Computed values

When an O atom (bonded to 3 In; 3.30 Å from the defect) at an O vacancy (charge 0; the missing O was bonded to 4 In; nearest metals In at 1.9 Å, In at 2.0 Å, In at 2.4 Å, In at 2.5 Å and In at 3.6 Å) in In2O3 in the amorphous phase is calculated with HSE06 on r²SCAN geometries (remark: such values missed their lab check; a learned potential made the glass; it may ionize in a larger cell), the quadrupole coupling C_Q of ¹⁷O is 6.14 MHz.
When an O atom (bonded to 3 Ga at 1.81 to 2.15 Å) in Ga2O3 in the amorphous phase (non-defective cell, melt-quench realization 6) is calculated with HSE06 on r²SCAN geometries (remark: such values missed their lab check; a learned potential made the glass), the quadrupole coupling C_Q of ¹⁷O is 3.71 MHz.
We ran LAK on r²SCAN geometries on an O atom (bonded to 3 In and 1 Ga; 2.75 Å from the defect) at interstitial H (charge -1; as H on metal; nearest metals In at 1.8 Å, Zn at 1.9 Å, Ga at 2.7 Å, Zn at 2.8 Å and In at 3.6 Å) in amorphous multicomponent oxide with In, Ga and Zn cations in a mole ratio of 2:1:2 (remark: such values missed their lab check; a learned potential made the glass; usually not the lowest form at this charge; includes a lasting rearrangement of the glass) and found that its quadrupole coupling C_Q of ¹⁷O is 3.23 MHz.
When an O atom (bonded to 3 Ga at 1.85 to 1.88 Å) in amorphous oxide of Ga and Zn in the atomic ratio 5:1 (non-defective cell, melt-quench realization 6) is calculated with HSE06 on r²SCAN geometries (remark: such values missed their lab check; a learned potential made the glass), the quadrupole coupling C_Q of ¹⁷O is 6.00 MHz.
When an O atom (neighbours Ga at 1.96 Å (which has 4 O), Ga at 1.96 Å (4 O), In at 2.19 Å (5 O), Zn at 2.21 Å (5 O); 3.25 Å from the defect) at interstitial H (charge -1; as H on metal; nearest metals In at 1.8 Å, In at 3.0 Å, Ga at 3.1 Å, Ga at 3.2 Å and Ga at 3.2 Å) in amorphous multicomponent oxide with In, Ga and Zn cations in a mole ratio of 1:4:1 is calculated with r²SCAN (remark: such values missed their lab check; a learned potential made the glass; usually not the lowest form at this charge; includes a lasting rearrangement of the glass), the quadrupole coupling C_Q of ¹⁷O is -3.20 MHz and the field-gradient asymmetry η is 0.66.
We ran HSE06 on r²SCAN geometries on an O atom (bonded to 2 Ga and 1 Zn at 1.84 to 1.92 Å) in amorphous oxide of Ga and Zn in the atomic ratio 1:1 (non-defective cell, melt-quench realization 8) (remark: such values missed their lab check; a learned potential made the glass) and found that its quadrupole coupling C_Q of ¹⁷O is 5.94 MHz.
We ran r²SCAN on an O atom (bonded to 1 Ga and 3 Zn at 1.88 to 2.07 Å) in amorphous multicomponent oxide with In, Ga and Zn cations in a mole ratio of 2:3:1 (non-defective cell, melt-quench realization 5) (remark: such values missed their lab check; a learned potential made the glass) and found that its quadrupole coupling C_Q of ¹⁷O is -2.01 MHz and its field-gradient asymmetry η is 0.53.
When an O atom (bonded to 1 In and 3 Zn at 1.91 to 2.22 Å) (the higher in coupling of 2 such) in amorphous oxide of In and Zn in the atomic ratio 1:5 (non-defective cell, melt-quench realization 4) is calculated with HSE06 on r²SCAN geometries (remark: such values missed their lab check; a learned potential made the glass), the quadrupole coupling C_Q of ¹⁷O is 3.89 MHz.
We ran HSE06 on r²SCAN geometries on an O atom (bonded to 1 In and 2 Ga at 1.87 to 2.14 Å) in amorphous oxide of In and Ga in the atomic ratio 1:2 (non-defective cell, melt-quench realization 7) (remark: such values missed their lab check; a learned potential made the glass) and found that its quadrupole coupling C_Q of ¹⁷O is 5.84 MHz.
We ran HSE06 on r²SCAN geometries on an O atom (bonded to 3 In and 1 Zn at 1.99 to 2.23 Å) in amorphous In-Zn oxide (In:Zn = 5:1) (defect-free, quenched sample 3) (remark: such values missed their lab check; a learned potential made the glass) and found that its quadrupole coupling C_Q of ¹⁷O is 1.89 MHz.
We ran r²SCAN on an O atom (neighbours Zn at 2.03 Å (which has 4 O), Zn at 2.08 Å (4 O), In at 2.09 Å (5 O), In at 2.17 Å (5 O); 3.36 Å from the defect) at an O vacancy (charge +2; the missing O was bonded to 3 In; nearest metals In at 2.0 Å, In at 2.3 Å, Zn at 3.3 Å, In at 3.3 Å and In at 3.6 Å) in amorphous In-Zn oxide (In:Zn = 2:1) (remark: such values missed their lab check; a learned potential made the glass; the structure isn't a minimum in HSE06; includes a lasting rearrangement of the glass) and found that its quadrupole coupling C_Q of ¹⁷O is -2.63 MHz and its field-gradient asymmetry η is 0.61.
We ran HSE06 on r²SCAN geometries on an O atom (bonded to 3 In and 1 Zn at 2.00 to 2.21 Å) in amorphous In-Ga-Zn oxide (In:Ga:Zn = 10:1:1) (defect-free, quenched sample 5) (remark: such values missed their lab check; a learned potential made the glass) and found that its quadrupole coupling C_Q of ¹⁷O is -1.94 MHz.